## MnCu3 [Pmmn]
DFT-r2SCAN results
Mn 3d partial density of states at the Fermi level per eV per Mn atom: 0.36
Cu 3d partial density of states at the Fermi level per eV per Cu atom: 0.081

## HfNbFeSi2 [C2/m]
DFT-r2SCAN results
Hf 5d partial density of states at the Fermi level per eV per Hf atom: 0.53
Nb 4d partial density of states at the Fermi level per eV per Nb atom: 1.04
Fe 3d partial density of states at the Fermi level per eV per Fe atom: 1.00
Si 3p partial density of states at the Fermi level per eV per Si atom: 0.11

## Y2Pd3GaSn4 [P-4m2]
DFT-r2SCAN results
Y 4d partial density of states at the Fermi level per eV per Y atom: 0.35
Pd 4d partial density of states at the Fermi level per eV per Pd atom: 0.13
Ga 4s partial density of states at the Fermi level per eV per Ga atom: 0.019
Ga 4p partial density of states at the Fermi level per eV per Ga atom: 0.11
Sn 5s partial density of states at the Fermi level per eV per Sn atom: 0.022
Sn 5p partial density of states at the Fermi level per eV per Sn atom: 0.21

## BaPdZrSe3 [P21/m]
r2SCAN+rVV10 results
Ba 5d partial density of states at the Fermi level per eV per Ba atom: 0.026
Pd 4d partial density of states at the Fermi level per eV per Pd atom: 0.10
Zr 4d partial density of states at the Fermi level per eV per Zr atom: 0.066
Se 4p partial density of states at the Fermi level per eV per Se atom: 0.043

## Ta2WZn [P4/mmm]
DFT-r2SCAN results
Ta 5d partial density of states at the Fermi level per eV per Ta atom: 0.33
W 5d partial density of states at the Fermi level per eV per W atom: 0.22
Zn 3d partial density of states at the Fermi level per eV per Zn atom: 0.009

## Ni2PtAu [P4/nmm]
DFT-r2SCAN results
Ni 3d partial density of states at the Fermi level per eV per Ni atom: 1.23
Pt 5d partial density of states at the Fermi level per eV per Pt atom: 0.62
Au 5d partial density of states at the Fermi level per eV per Au atom: 0.13

## Mg2ZrIn3 [Cmmm]
DFT-r2SCAN results
Zr 4d partial density of states at the Fermi level per eV per Zr atom: 0.88
In 5s partial density of states at the Fermi level per eV per In atom: 0.049
In 5p partial density of states at the Fermi level per eV per In atom: 0.22

## La4Bi2PTe [P2/m]
r2SCAN+rVV10 results
La 5d partial density of states at the Fermi level per eV per La atom: 0.45
La 4f partial density of states at the Fermi level per eV per La atom: 0.071
Bi 6s partial density of states at the Fermi level per eV per Bi atom: 0.001
Bi 6p partial density of states at the Fermi level per eV per Bi atom: 0.092
P 3p partial density of states at the Fermi level per eV per P atom: 0.059
Te 5s partial density of states at the Fermi level per eV per Te atom: 0.003

## Mn2PdTe4 [Fd-3m]
r2SCAN+rVV10 results
Mn 3d partial density of states at the Fermi level per eV per Mn atom: 0.23
Pd 4d partial density of states at the Fermi level per eV per Pd atom: 0.41
Te 5s partial density of states at the Fermi level per eV per Te atom: 0.018
Te 5p partial density of states at the Fermi level per eV per Te atom: 0.43

## Ba6Pd2S [P21/c]
DFT-r2SCAN results
Ba 5d partial density of states at the Fermi level per eV per Ba atom: 0.77
Pd 4d partial density of states at the Fermi level per eV per Pd atom: 0.058
S 3p partial density of states at the Fermi level per eV per S atom: 0.10

## TaNb14Pt [Cmmm]
DFT-r2SCAN results
Ta 5d partial density of states at the Fermi level per eV per Ta atom: 0.98
Nb 4d partial density of states at the Fermi level per eV per Nb atom: 0.93
Pt 5d partial density of states at the Fermi level per eV per Pt atom: 0.25

## Ca2Zn5Si [Cmcm]
DFT-r2SCAN results
Ca 3d partial density of states at the Fermi level per eV per Ca atom: 0.65
Zn 3d partial density of states at the Fermi level per eV per Zn atom: 0.011
Si 3p partial density of states at the Fermi level per eV per Si atom: 0.69